First-principles data

Within HSE06+rVV10 on r2SCAN+rVV10 geometries, one tungsten atom on an unsupported, defect-free monolayer of 1H-MoS₂ (adsorbed state, 81-atom supercell of the sheet) is found to have a HOMO energy referenced to vacuum at the atom-bearing face of -5.00 eV and a LUMO energy relative to the vacuum level on the atom's side of -4.28 eV.

a polar Pca2_1 ZrO₂(001) slab between the Hf faces of two HfN(111) electrodes shorted together (monodomain film of 8 cation layers, rocksalt HfN electrodes strained to the film lattice, sharp interfaces, P relative to cubic fluorite) was studied in LDA on r2SCAN+rVV10 geometries (remark: not checked against measurements; a band edge is near the Fermi level in r2SCAN+rVV10, so carriers may spill into the film), where its electric field across the film thickness (negative when opposing the polarisation) equals -3.2 MV/cm.

Within r2SCAN, the 12 O atoms (those within 4 Å of the defect) at an O vacancy holding one H (charge +1; as H on metal; the missing O was bonded to 1 Ga and 2 Zn; nearest metals Ga at 1.6 Å, Zn at 2.0 Å, Zn at 2.1 Å, Zn at 3.4 Å and Ga at 3.6 Å) in amorphous InGaZnO4 of low density (5.24 g/cm³) (remark: not checked against measurements; a learned potential made the glass; without the cell's charged background, about 0.2 eV higher per unit of positive charge) is found to have an average initial-state O 1s core-level binding energy shift relative to the same atoms in the defect-free structure of 0.13 eV.

Within r2SCAN, the Ta-Cl pair (Ta on Cu's site and Cl on Cu's site) in Cu [Fm3̄m, No. 225] (cell with 108 lattice sites, actual separation 4.58 Å, nominal site separation 4.37 Å, 2 mutual host neighbours) is found to have a minimum Cl-Cu distance of 2.48 Å and a distance of the chlorine atom from its nominal lattice position of 0.19 Å.